Computed values

| crystal | case | functional | remark | binding energy offset of the cobalt 2p3/2 photoemission peak from the substrate's own peak [eV] | Co 2p3/2 core-level shift excluding final-state screening, relative to the same line of the substrate [eV] | final-state (screening) contribution to the Co 2p3/2 binding energy shift from the substrate line [eV] |
|---|---|---|---|---|---|---|
| bare Co(0001) | surface Co atom (bonded to 9 Co, and to 2 C and Ru of the adsorbate; level with the adsorbate-free surface's top heavy atom) beside the adsorbed product of the step Ru(dmbd)(CO)3 → Ru(dmbd)(CO)2* + CO* (dmbd = 2,3-dimethylbutadiene), coverage 1.19 per nm² | r2SCAN ΔSCF on r2SCAN+rVV10 geometries | its lab check passed, but had no case like this; the product may have lower forms; about the mean of a spin-split line | -0.08 | -0.07 | -0.01 |